product complex of the gas-phase protolysis Rh(EtCp)(CO)2 + PH3 → Rh(PH2)(CO)2 + EtCpH, singlet; EtCpH: 1-ethylcyclopentadiene by PBE0-D3(BJ)//ωB97X-D3(BJ) (remark: not checked against measurements) → relative enthalpy ΔH at 298 K (isolated reactants taken as zero) 28.4 kJ/mol
molybdenite (moly disulfide) (P6$_{3}$/mmc, hexagonal), H$_{i}$ defect, spin-polarized, total moment 0 μB at charge state +1 and 1 μB at charge state 0 by r²SCAN (remark: this method missed its lab check) → charge-state transition level (+1/0) referenced to the VBM 0.66 eV, charge-state transition level (+1/0) under the CBM 0.33 eV
gas-phase ion-pair formation e⁻ + NbCl5(NHMe2) → NbCl5⁻ + HNMe2⁺ + e⁻ by B2GP-PLYP-D3(BJ)//ωB97X-D3(BJ) (remark: not checked against measurements) → thermodynamic energy threshold E$_{thr}$ at 0 K 6.38 eV
cyclo[CH$_{2}$CH$_{2}$CH$_{2}$CH$_{2}$CH]* → cyclo[CH$_{2}$CH$_{2}$CH$_{2}$CHCH]* + H* step on D0₂₃-ZrAl$_{3}$(110) (Al termination) by rev-vdW-DF2 (remark: this method missed its lab check) → activation energy from the adsorbed reactant 0.98 eV
a free-standing (001) film of 6 cation layers cut from monoclinic (P21/c) Hf0.5Zr0.5O2, Hf and Zr in alternate planes, 2×1 cell, bare, doped with 1 Be for Hf and 1 O vacancy per 53 Å² cell, dopants in the middle layers by r2SCAN+rVV10 (remark: not checked against measurements) → average effective coordination number of Be 3.0, mean distance from Be to its bonded neighbours 1.571 angstrom, average Bader charge on the beryllium atoms 1.73 e, minimum distance between Be and the oxygen vacancy 2.80 angstrom, average change in host bond vectors far from the dopant sites 0.14 angstrom
amorphous indium gallium zinc oxide with an atomic ratio of In:Ga:Zn = 5:1:6, In atom (bonded to 6 O; 3.95 Å from the defect) at an O vacancy holding one H (charge -1; as H on metal; the missing O was bonded to 4 In; nearest metals In at 1.5 Å, In at 2.1 Å, In at 2.2 Å, In at 2.5 Å and Zn at 3.7 Å) by r²SCAN (remark: not checked against measurements; a learned potential made the glass; it may ionize in a larger cell; metals trap two of the electrons, and in HSE06 such forms are almost never as stable as charge +1; without the cell's charged background, about 0.2 eV higher per unit of positive charge; with the core hole its sign may differ) → initial-state In 1s core-level binding energy shift relative to the In average in the defect-free film -0.06 eV, In 1s binding energy shift without final-state effects, relative to the same atom in the absence of the defect -0.12 eV
zinc-blende GaAs (F-43m), vacancy of As next to interstitial H, net spin 1 μB at charge +1 and 0 μB at charge 0 by r²SCAN (remark: one charge is never the lowest (negative U)) → mass-weighted displacement ΔQ between charge states +1 and 0 10.17 amu^½ Å, largest atomic displacement between the +1 and 0 charge states 0.88 angstrom
conversion of Rh(acac)3 adsorbed on Rh(100) to surface-bound Rh(CH$_{3}$C(O)CHC(CH$_{2}$)O)(acac)2 plus one hydrogen adatom, acac: acetylacetonate by rev-vdW-DF2 (remark: this method puts whole depositions too far uphill) → reaction energy with each species adsorbed separately -1.94 eV
ferroelectric o-phase (Pca21) ZrO$_{2}$ (001) layer between two grounded W (110) contacts, thickness 10 cation planes, electrode bcc W matched to the film lattice, ideal abrupt monodomain model, polarization measured from the cubic fluorite reference, numbering starts at the interface that P points away from by r2SCAN+rVV10 (remark: not checked against measurements) → cation–anion polar displacement along the film normal in cation plane 8 0.31 angstrom, cation–anion polar displacement along the film normal in cation plane 9 0.31 angstrom
CaF$_{2}$(111) facet, ligand transfer F* + TiCl4 → Cl* + TiFCl3, which hands Cl to a top Ca atom (originally bonded to 7 F), 1.52 nm² surface cell by transition-state theory on r2SCAN+rVV10 (remark: this method missed its lab check on barriers; a higher saddle may lie on the way; the products lie above the transition state) → common logarithm of the reaction frequency per free site in s⁻¹ at 250 °C, gas supplied at 1 Torr 4.3, common logarithm of the reaction frequency per free site in s⁻¹ at 350 °C, gas supplied at 1 Torr 3.6, base-10 logarithm of the forward rate constant in s⁻¹ at 150 °C, with the adsorbed state as the initial state 4.5, base-10 logarithm of the forward rate constant in s⁻¹ at 250 °C, with the adsorbed state as the initial state 5.9, base-10 logarithm of the forward rate constant in s⁻¹ at 350 °C, with the adsorbed state as the initial state 6.8
cubic trimolybdenum silicide (Pm$\bar{3}$n, cubic), Os diffusing interstitially by r²SCAN → Q$_{Bader}$(Os), lowest-energy state -1.41 e, magnetic moment of Os in the lowest-energy state 0 μB, relaxation volume in the lowest-energy state 24.3 Å3, minimum Os-Si distance in the ground state 2.32 angstrom, minimum Os-Mo distance in the ground state 2.65 angstrom
bare β-Si3N4(0001), reaction Ti(NMe2)3* → Ti(NMe2)2* + NMe2* (further dissociation; following Ti(NMe2)4 → Ti(NMe2)3* + NMe2*; the grafted Ti is bonded to three N of the surface), 1.50 nm² supercell by r2SCAN+rVV10 (remark: not checked against measurements; the saddle may be that of another motion) → forward barrier relative to the initial state of the path 0.65 eV, reverse activation energy 0.01 eV
α-quartz SiO2(0001) with 9.7 geminal silanols per nm², surface O atom (bonded to Si; accepting 2 H bonds from O; 0.2 Å below the adsorbate-free surface's top heavy atom) beside reacted Al(NMe2)3 (turned into C6H20AlN3 (with H2 from the slab, on O)), coverage 0.70 per nm² by r2SCAN ΔSCF on r2SCAN+rVV10 geometries (remark: its lab check passed, but had no case like this; other products may be lower) → O 1s BE (vs. E$_{vac}$ of the adsorbate-free surface, one-point calibration to experiment) 535.98 eV, O 1s chemical shift referenced to the substrate's own O 1s line -2.03 eV, initial-state term of ΔE$_{B}$(O 1s) relative to the substrate line -1.69 eV, core-hole screening contribution to the O 1s BE shift relative to the substrate signal -0.34 eV
inward diffusion of Cl at the Ru(0001) surface, 1.7 Cl atoms/nm², from its most stable site on the surface to that 2.15 to 4.3 Å deep by rev-vdW-DF2 (remark: not checked against measurements; the saddle leads to a state with a displaced host atom) → overall activation energy (no ZPE) 9.11 eV
CuAu-I ordered In$_{0.5}$Ga$_{0.5}$As, Rh$_{Ga}$ defect, spin-polarized, total moment 1 μB at charge state +1 and 2 μB at charge state 0 by DD-r2SCAN (remark: the spin is unsure; such values missed their lab check) → Franck–Condon relaxation energy in charge state +1 after a vertical transition from charge state 0 0.12 eV, dimensionless Huang–Rhys coupling constant S for the defect relaxing in charge state +1 from its charge 0 geometry 9.1, ħΩ (charge +1, +1/0 configuration coordinate) 12 meV, Franck–Condon relaxation energy in charge state 0 after a vertical transition from charge state +1 0.13 eV, dimensionless Huang–Rhys coupling constant S for the defect relaxing in charge state 0 from its charge +1 geometry 9.6, ħΩ (charge 0, +1/0 configuration coordinate) 12 meV
otherwise H-terminated 3C-SiC(001)-(2×1), band of the bend of SiH bonded to two C and Si (the higher in wavenumber of 2 such; one mode per cell) beside the reacting site before the step C2H2(g) → C2H2* (at the two atoms of one dimer (bare Si and bare Si)), cell area 1.5 nm² by r2SCAN+rVV10 (remark: less sure, as it couples to atoms that were held) → harmonic vibrational wavenumber ν̃ 735 cm⁻¹, harmonic vibrational frequency upon H-to-D isotopic substitution 554 cm⁻¹
amorphous gallium zinc oxide with an atomic Ga:Zn ratio of 1:5, O atom (bonded to 4 Zn; 2.59 Å from the defect) at an O vacancy (charge 0; the missing O was bonded to 4 Zn; nearest metals Zn at 1.3 Å, Zn at 1.7 Å, Zn at 1.8 Å, Zn at 2.9 Å and Zn at 3.5 Å) by LAK on r2SCAN geometries (remark: such values missed their lab check; a learned potential made the glass) → oxygen-17 quadrupolar coupling C_Q -1.78 MHz
interstitial H near the interface of Al2O3 on Si(001), 0.8 Å into the amorphous Al2O3 from interface 2, the lower (001) face of Si against Al2O3, bonded to 1 O at charge +1, bonded to 1 Si at charge -1 by TASK (remark: one site in one model; the defect moves or rebonds away from this site; its depth differs with its charge; the same calculation in HSE06 missed its lab check) → Hubbard U of the defect level, U_eff, with q = 0 as the middle charge state -2.20 eV
amorphous In-Ga oxide (In:Ga = 1:5), O atom (neighbours Ga at 1.93 Å (which has 4 O), Ga at 1.99 Å (4 O), In at 2.19 Å (5 O), In at 2.36 Å (6 O); 2.33 Å from the defect) at an O vacancy holding one H (charge +1; as H on metal; the missing O was bonded to 1 In and 2 Ga; nearest metals Ga at 1.9 Å, Ga at 2.1 Å, In at 2.2 Å, Ga at 3.6 Å and Ga at 3.6 Å) by HSE06 ΔSCF on r2SCAN geometries (remark: not checked against measurements; a learned potential made the glass; without the cell's charged background, about 0.2 eV higher per unit of positive charge) → E$_{B}$(O 1s) − ⟨E$_{B}$(O 1s, defect-free film)⟩ 0.91 eV
gas-phase dissociative electron attachment e⁻ + LaCp2(SiH3) → LaCp2 + SiH3⁻ by B2GP-PLYP-D3(BJ)//ωB97X-D3(BJ) (remark: not checked against measurements) → thermodynamic energy threshold E$_{thr}$ at 0 K 1.39 eV
amorphous gallium zinc oxide with an atomic Ga:Zn ratio of 1:2, O atom (bonded to 4 Zn; 3.67 Å from the defect) at an O vacancy holding one H (charge -1; as H on metal; the missing O was bonded to 1 Ga and 2 Zn; nearest metals Zn at 1.4 Å, Ga at 1.6 Å, Zn at 2.3 Å, Zn at 3.2 Å and Zn at 3.3 Å) by r²SCAN (remark: not checked against measurements; a learned potential made the glass; metals trap two of the electrons, and in HSE06 such forms are almost never as stable as charge +1; without the cell's charged background, about 0.2 eV higher per unit of positive charge; with the core hole its sign may differ) → initial-state O 1s core-level binding energy shift relative to the O average in the defect-free film -0.43 eV, O 1s binding energy shift without final-state effects, relative to the same atom in the absence of the defect 0.00 eV
amorphous indium gallium oxide with an atomic In:Ga ratio of 2:1, O atom (bonded to 3 In; 3.65 Å from the defect) at an O vacancy (charge +2; the missing O was bonded to 2 In and 1 Ga; nearest metals Ga at 2.0 Å, In at 2.0 Å, In at 2.5 Å, In at 3.4 Å and In at 3.4 Å) by LAK on r2SCAN geometries (remark: such values missed their lab check; a learned potential made the glass) → oxygen-17 quadrupolar coupling C_Q 5.15 MHz
free-standing (111) slab of monoclinic (P21/c) ZrO$_{2}$ with 6 cation layers, bare, doped with 1 La for Zr and 1 interstitial H per 49 Å² cell, dopants in the middle layers by r2SCAN+rVV10 (remark: not checked against measurements) → average effective coordination number of La 6.7, mean distance from La to its bonded neighbours 2.375 angstrom, average Bader charge on the lanthanum atoms 2.15 e, minimum separation d$_{min}$ between lanthanum and hydrogen atoms 3.99 angstrom, average change in host bond vectors far from the dopant sites 0.04 angstrom
the reaction TiBr* + H* → Ti* + HBr* on Si/Ti-terminated C54-TiSi2(131) (axes a < b < c) by optB88-vdW//rev-vdW-DF2 (remark: the same calculation in rev-vdW-DF2 missed its lab check; no saddle, and the path may rise further; the top lies below the separated reactants or products) → E$_{a}$ along the proposed path (from separately adsorbed reactants) 2.06 eV
a-Hf$_{2}$Si$_{2}$O$_{5}$N$_{2}$, reaction Si-O + HBr → Si-Br + H-O of one molecule with one Si-O bond, at one 1.6 Å bond picked for a low transition state and for a low product, with the attacked Si bonded to 3 O and 1 N, and the leaving O to 1 Si and 1 Hf at an angle of 137° to the bond by r2SCAN+rVV10 (remark: a learned potential made the glass; the highest of 2 saddles; rough, as the saddle's unstable mode wasn't resolved; the attacked bond doesn't fully break) → ZPE correction to the barrier measured from the separated reactants (free gas and empty glass) 0.11 eV
Si dangling bond (backed by three Si) with added F near the interface of SiO2 on Si0.75Ge0.25(001) strained to Si, 0.8 Å deep in Si$_{0.75}$Ge$_{0.25}$, measured from interface 2 by HSE (remark: one site in one model; the site was built around H, so may be tight; a lower structure may be missing; not checked against measurements) → detachment energy of fluorine as a free atom, with the charge state staying at 0 5.49 eV, binding energy relative to an isolated F atom (positive if bound) with the Fermi level at the valence band maximum of Si$_{0.75}$Ge$_{0.25}$ 5.49 eV, energy released on binding a free F atom with the Fermi level in the middle of the Si$_{0.75}$Ge$_{0.25}$ band gap 5.49 eV, energy gain on capture of a neutral F atom from vacuum (Fermi level at the Si$_{0.75}$Ge$_{0.25}$ conduction-band minimum, positive if exothermic) 5.26 eV
adsorbate-free W(110), C atom (bonded to 3 H and N; one of 8 alike) of intact adsorbed Zr(NMe2)4, at a coverage of 0.88/nm² by RPBE ΔSCF on r2SCAN+rVV10 geometries (remark: its lab check passed, but had no case like this; at best metastable, as a reacted form is lower) → C 1s core-level binding energy relative to E$_{F}$ (calibrated against one experimental peak) 285.49 eV
aqueous [Ru(C$_{6}$H$_{4}$O$_{2}$)$_{2}$(H$_{2}$O)$_{2}$]⁻ + C$_{6}$H$_{4}$O$_{2}$²⁻ ⇌ [Ru(C$_{6}$H$_{4}$O$_{2}$)$_{3}$]³⁻ + 2 H$_{2}$O, ligand, in any protonation state: catecholate by LC-ωPBE-D3(BJ)/SMD//B3LYP-D4 with no outer waters (remark: the same calculation in ωB97M-V/SMD missed its lab check; the method's mean absolute error on like measurements is 10.4 log units) → binding constant expressed as log10 K at 25 °C 20.5
VN (Fm-3m), in tension along [111], other stresses relaxed by r²SCAN (remark: in r2SCAN the structure is unstable, or nearly so, even before it's strained) → ε$_{trans}$ along [1$\bar{1}$0] at ε$_{axial}$ = +1% -0.3 %, ε$_{trans}$ along [1$\bar{1}$0] at ε$_{axial}$ = +2.5% -0.8 %, ε$_{trans}$ along [1$\bar{1}$0] at ε$_{axial}$ = +5% -1.5 %, ε$_{trans}$ along [1$\bar{1}$0] at ε$_{axial}$ = +7.5% -2.3 %, ε$_{trans}$ along [1$\bar{1}$0] at ε$_{axial}$ = +10% -3.1 %, ε$_{trans}$ along [1$\bar{1}$0] at ε$_{axial}$ = +12.5% -3.9 %
rhombohedral perovskite lanthanum aluminium oxide, Cr$_{Al}$ defect, spin-polarized, total moment 1 μB at charge state +2 and 2 μB at charge state +1 by HISS (remark: a lower electronic state was found; such values missed their lab check) → Franck–Condon relaxation energy in charge state +2 after a vertical transition from charge state +1 0.94 eV, dimensionless Huang–Rhys coupling constant S for the defect relaxing in charge state +2 from its charge +1 geometry 17, ħΩ (charge +2, +2/+1 configuration coordinate) 47 meV, Franck–Condon relaxation energy in charge state +1 after a vertical transition from charge state +2 1.01 eV, dimensionless Huang–Rhys coupling constant S for the defect relaxing in charge state +1 from its charge +2 geometry 18, ħΩ (charge +1, +2/+1 configuration coordinate) 48 meV
amorphous indium gallium zinc oxide with an atomic ratio of In:Ga:Zn = 1:2:1, O atom (bonded to 2 Ga and 1 Zn; 2.73 Å from the defect) at an O vacancy holding one H (charge -1; as H on metal; the missing O was bonded to 1 In, 1 Ga and 1 Zn; nearest metals Ga at 1.6 Å, Zn at 1.7 Å, In at 2.5 Å, Zn at 3.2 Å and Ga at 3.2 Å) by LAK on r2SCAN geometries (remark: such values missed their lab check; a learned potential made the glass; metals trap two of the electrons, and in HSE06 such forms are almost never as stable as charge +1; the sign means little, as η is near 1) → oxygen-17 quadrupolar coupling C_Q -4.76 MHz
bare (10$\bar{1}$0) face of AlN, Si atom (bonded to 3 Cl and Si; one of 2 alike) of intact adsorbed Si2Cl6, at a coverage of 1.08/nm² by PBEsol ΔSCF on r2SCAN+rVV10 geometries (remark: its lab check passed, but had no case like this; at best metastable, as a reacted form is lower; less sure, as electrons probably drifted into a level that the hole pulls down) → Si 2p3/2 BE (vs. E$_{vac}$ of the adsorbate-free surface, one-point calibration to experiment) 108.51 eV